First-principles data

vapor-phase ligand metathesis of WH(O)Cl₃ with AlH₃ giving WH₂(O)Cl₂ and AlH₂Cl
functional: PW6B95-D3(BJ)//ωB97X-D3(BJ) (ωB97X-V for some structures)
remark: not checked against measurements
ΔH‡ (298 K, singlet path, vs. separated reactants): -13.7 kJ/mol

protonolysis reaction MoO₂Br₂(g) + CH₃SH(g) → MoO₂(CH₃S)Br(g) + HBr(g)
functional: PW6B95-D3(BJ)//ωB97X-D3(BJ)
remark: the same calculation in ωB97M-V missed its lab check on activation energies
ΔH‡ (298 K, singlet path, vs. separated reactants): 55.3 kJ/mol

gas-phase reaction Ru(CH2CHCHCH2)(C6H5C2H5) + NH₂ ⟶ Ru(cyclo[C(CHCH₃)CHCHCHCHCH])(CH₂CHCHCH₂) + NH₃, an abstraction, PhEt: ethylbenzene
functional: ωB97M-V//ωB97X-D3(BJ)
remark: this method missed its lab check on activation energies
Δ‡H at 298 K (doublet PES, referenced to separated reactants): 17.9 kJ/mol

protolysis of Sb(N(CH₃)₂)3 by N₂H₄ in the gas phase, giving Sb(N(CH₃)₂)2(NH₂NH) and HN(CH₃)₂
functional: PW6B95-D3(BJ)//ωB97X-D3(BJ)
remark: the same calculation in ωB97M-V missed its lab check on activation energies; part of the path wasn't followed, so the barrier may be higher
ΔH‡ (298 K, singlet path, vs. separated reactants): 61.0 kJ/mol

protonolysis reaction HfF₄(g) + HBr(g) → HfBrF₃(g) + HF(g)
functional: r2SCAN-D4//ωB97X-D3(BJ)
remark: the same calculation in ωB97M-V missed its lab check on activation energies; the saddle lies below the separated products
ΔH‡ (298 K, singlet path, vs. separated reactants): -0.3 kJ/mol

gas-phase protolysis YCp3 + N2H4 → Y(NH2NH)Cp2 + CpH
functional: PBE0-D3(BJ)//ωB97X-D3(BJ)
remark: the same calculation in ωB97M-V missed its lab check on activation energies; the saddle lies below the separated products
ΔH‡ (298 K, singlet path, vs. separated reactants): 37.5 kJ/mol

gas-phase oxidative addition RhCp(CO) + H2S → RhHCp(SH)(CO)
functional: PBE0-D3(BJ)//ωB97X-D3(BJ)
remark: the same calculation in ωB97M-V missed its lab check on activation energies
ΔH‡ (298 K, singlet path, vs. separated reactants): -106.2 kJ/mol

gas-phase reaction Ru(acac)2(CO) + SiH3NHSiH3 → RuH(N(SiH3)2)(acac)2(CO), second reactant: a molecular model of an imide bridge; surface modeled: silicon nitride; acac: acetylacetonate
functional: PW6B95-D3(BJ)//ωB97X-D3(BJ)
remark: not checked against measurements
ΔH‡ (298 K, singlet path, vs. separated reactants): 116.5 kJ/mol

gas-phase protolysis TaH3Cp2 + HCOOH → TaH3(HCOO)Cp + CpH
functional: PBE0-D3(BJ)//ωB97X-D3(BJ)
remark: the same calculation in ωB97M-V missed its lab check on activation energies; part of the path wasn't followed, so the barrier may be higher
ΔH‡ (298 K, singlet path, vs. separated reactants): 145.0 kJ/mol

the gas-phase protolysis MoCl4 + H2O2 → Mo(OOH)Cl3 + HCl
functional: PBE0-D3(BJ)//ωB97X-D3(BJ)
remark: the same calculation in ωB97M-V missed its lab check on activation energies
activation enthalpy ΔH‡ at 298 K for the triplet pathway from isolated reactants: 1.9 kJ/mol

protonolysis reaction Zr(CH₃O)Cl₃(g) + CH₃OH(g) → Zr(CH₃O)₂Cl₂(g) + HCl(g)
functional: PW6B95-D3(BJ)//ωB97X-D3(BJ)
remark: the same calculation in ωB97M-V missed its lab check on activation energies; the saddle lies below the separated products
ΔH‡ (298 K, singlet path, vs. separated reactants): 8.7 kJ/mol

protonolysis reaction CrO₂Cl₂(g) + H₂O₂(g) → CrO₂(OOH)Cl(g) + HCl(g)
functional: PW6B95-D3(BJ)//ωB97X-D3(BJ)
remark: the same calculation in ωB97M-V missed its lab check on activation energies
ΔH‡ (298 K, singlet path, vs. separated reactants): 70.4 kJ/mol

gas-phase addition Mo((CH3)3CN)2Cl2 + SiH2Cl2 → Mo(SiH2ClNC(CH3)3)((CH3)3CN)Cl3
functional: PBE0-D3(BJ)//ωB97X-D3(BJ)
remark: not checked against measurements; part of the path wasn't followed, so the barrier may be higher
ΔH‡ (298 K, singlet path, vs. separated reactants): 54.9 kJ/mol

bimolecular gas-phase abstraction step GeH₃ + WOF₄ → GeH₃F + WOF₃
functional: ωB97M-V//ωB97X-D3(BJ)
remark: this method missed its lab check on activation energies; strong spin-orbit coupling is left out
Δ‡H at 298 K (doublet PES, referenced to separated reactants): 26.2 kJ/mol

gas-phase abstraction Rh(C5H4Et)(CO)2 + NH₂ -> Rh(cyclo[C(CHCH₃)CHCHCHCH])(CO)₂ + NH₃
functional: PBE0-D3(BJ)//ωB97X-D3(BJ)
remark: the same calculation in ωB97M-V missed its lab check on activation energies
Δ‡H at 298 K (doublet PES, referenced to separated reactants): 3.3 kJ/mol

protonolysis reaction Si(CH₃)₄(g) + CH₃OH(g) → Si(CH₃)₃(OCH₃)(g) + CH₄(g)
functional: PW6B95-D3(BJ)//ωB97X-D3(BJ)
remark: the same calculation in ωB97M-V missed its lab check on activation energies
ΔH‡ (298 K, singlet path, vs. separated reactants): 187.5 kJ/mol

gas-phase abstraction Mo((CH3)3CN)2Cl2 + SiCl3 → Mo((CH3)3CN)2Cl + SiCl4
functional: PW6B95-D3(BJ)//ωB97X-D3(BJ)
remark: the same calculation in ωB97M-V missed its lab check on activation energies
Δ‡H at 298 K (doublet PES, referenced to separated reactants): -7.2 kJ/mol

protonolysis reaction SiH₂ClNH₂(g) + NH₃(g) → SiH₂(NH₂)₂(g) + HCl(g)
functional: PW6B95-D3(BJ)//ωB97X-D3(BJ)
remark: the same calculation in ωB97M-V missed its lab check on activation energies; the saddle lies below the separated products
ΔH‡ (298 K, singlet path, vs. separated reactants): 34.9 kJ/mol

bimolecular gas-phase abstraction step NH₂ + B(CH₃)₃ → NH₃ + B(CH₂)(CH₃)₂
functional: CCSD(T)//ωB97X-D3(BJ)
remark: the same calculation in ωB97M-V missed its lab check on activation energies
Δ‡H at 298 K (doublet PES, referenced to separated reactants): 26.5 kJ/mol

the gas-phase reaction CH2CCHNH2 → CHCCHNH + H2
functional: PBE0-D3(BJ)
remark: the same calculation in ωB97M-V missed its lab check on main-group barriers
activation enthalpy at 298 K (one step): 297.2 kJ/mol
transition-state entropy relative to reactants at 298 K and 1 bar, one step: -14 J/(mol K)

the gas-phase protolysis BBr(NH2)2 + NH3 → B(NH2)3 + HBr
functional: PW6B95-D3(BJ)//ωB97X-D3(BJ)
remark: the same calculation in ωB97M-V missed its lab check on activation energies
ΔH‡ (298 K, singlet path, vs. separated reactants): 19.9 kJ/mol

protonolysis reaction Pt(CH₃)₂(CO)₂(g) + HBr(g) → Pt(CH₃)Br(CO)₂(g) + CH₄(g)
functional: ωB97M-V//ωB97X-D3(BJ)
remark: this method missed its lab check on activation energies
ΔH‡ (298 K, singlet path, vs. separated reactants): 69.0 kJ/mol

insertion reaction BBr₃ + SiF₂ → BBr₂SiBrF₂ in the gas phase
functional: PW6B95-D3(BJ)//ωB97X-D3(BJ)
remark: the same calculation in ωB97M-V missed its lab check on activation energies
ΔH‡ (298 K, singlet path, vs. separated reactants): 3.2 kJ/mol

protonolysis reaction SiCl(CH₃)(OCH₃)₂(g) + CH₃OH(g) → SiCl(OCH₃)₃(g) + CH₄(g)
functional: r2SCAN-D4//ωB97X-D3(BJ)
remark: the same calculation in ωB97M-V missed its lab check on activation energies
ΔH‡ (298 K, singlet path, vs. separated reactants): 140.6 kJ/mol

gas-phase abstraction Pt(CH3)3Cp + NH2 → Pt(CH2)(CH3)2Cp + NH3
functional: ωB97M-V//ωB97X-D3(BJ)
remark: this method missed its lab check on activation energies
Δ‡H at 298 K (doublet PES, referenced to separated reactants): 22.7 kJ/mol

vapor-phase ligand metathesis of RuOF₄ with Al(C₂H₅)₃ giving RuO(C₂H₅)F₃ and Al(C₂H₅)₂F
functional: r2SCAN-D4//ωB97X-D3(BJ) (ωB97X-V for some structures)
remark: not checked against measurements
ΔH‡ (298 K, singlet path, vs. separated reactants): -80.1 kJ/mol

gas-phase reaction CpIn + CH₃CH₂OH → In(CH₃CH₂O) + C5H6
functional: CCSD(T)//ωB97X-D3(BJ)
remark: the same calculation in ωB97M-V missed its lab check on activation energies; the saddle lies below the separated products; its basis overbinds saddles with such heavy atoms, so the barrier is probably too low
ΔH‡ (298 K, singlet path, vs. separated reactants): 63.7 kJ/mol

homogeneous gas reaction in which RhCl(CO) oxidatively adds HBr to afford RhHBrCl(CO)
functional: r2SCAN-D4//ωB97X-D3(BJ)
remark: the same calculation in ωB97M-V missed its lab check on activation energies
activation enthalpy ΔH‡ at 298 K for the triplet pathway from isolated reactants: -28.1 kJ/mol

gas-phase protolysis NbH3Cp2 + N2H4 → NbH3(NH2NH)Cp + CpH
functional: PW6B95-D3(BJ)//ωB97X-D3(BJ)
remark: the same calculation in ωB97M-V missed its lab check on activation energies
ΔH‡ (298 K, singlet path, vs. separated reactants): 132.3 kJ/mol

insertion reaction Ti(CH₃)Cl₃ + SiF₂ → Ti(SiF₂CH₃)Cl₃ in the gas phase
functional: ωB97M-V//ωB97X-D3(BJ)
remark: this method missed its lab check on activation energies
ΔH‡ (298 K, singlet path, vs. separated reactants): 11.6 kJ/mol

Cu(Me-amd) + NH₂ → Cu(CH₃NC(CH₃)NCH₂) + NH₃ in the gas phase, Me-amd: N,N'-dimethylacetamidinate
functional: PBE0-D3(BJ)//ωB97X-D3(BJ)
remark: the same calculation in ωB97M-V missed its lab check on activation energies; the saddle lies below the separated products
Δ‡H at 298 K (doublet PES, referenced to separated reactants): -142.3 kJ/mol

gas-phase protolysis Mo(CH2CHCH2)Cp(CO)2 + CH3CH(CH3)OH → Mo(CH3CH(CH3)O)Cp(CO)2 + CH3CHCH2
functional: ωB97M-V//ωB97X-D3(BJ)
remark: this method missed its lab check on activation energies
ΔH‡ (298 K, singlet path, vs. separated reactants): 91.2 kJ/mol